DFT results

Crystal & Symmetry & System & Functional & Result & experiment \\
\hline
Au2SnSb2 & R-3m, #166 & - & DFT-PBEsol & softest optical mode frequency at q = 0 (negative if unstable) 52.13 cm-1 & - \\
ZrSnS4 & C2/c & sheet, 1 layer & GLLB-SC & orientationally averaged effective hole mass (harmonic average) 0.556 m₀ & - \\
YRhPt & C2/m, #12 & silver substitutional on rhodium, 1 in 12 & DFT-r2SCAN & N(E) within ~0.4 eV of EF 0.705 states/eV per atom & - \\
BaAg2InSe4 & I-42m & (100) surface, 10.8 Å film & DFT (LDA) & work function 5.80 eV & - \\
Sc5SbSe5 & C2/m, #12 & - & DFT (LDA) & volume 21.4 Å3/atom & - \\
In5N4P & R3m, #160 & (11-20) facet, 5.4 Å film & DFT (LDA) & IP 5.21 eV & - \\
Au2Ag3 & C2/m & (001) surface, 9.1 Å film & r²SCAN+SOC & work function 4.29 eV & - \\
BaBi2O6 & Fddd, #70 & (010) facet, 6.1 Å film & DFT-r2SCAN & theoretical Eg^dir 1.645 eV & bulk BaBi2O6 (P-31m): optical gap 1.93 eV (diffuse reflectance) \\
TiCoSn & P63/mmc & (10-10) surface, 11.4 Å film & DFT-PBEsol & surface energy 2.06 J/m2 & - \\
CsHO & Pnma, #62 & (100) facet, 8.8 Å film & DFT-HSE06 & surface energy 0.18 J/m2 & - \\
MoW2Pt12 & I4/m & - & EAM (force field) & volume 15.5 Å3/atom & - \\
Ru2CuAl3 & Cmmm & (010) surface, 12.5 Å film & DFT-HSE06 & N(E) within ~0.2 eV of EF 0.272 states/eV per atom & - \\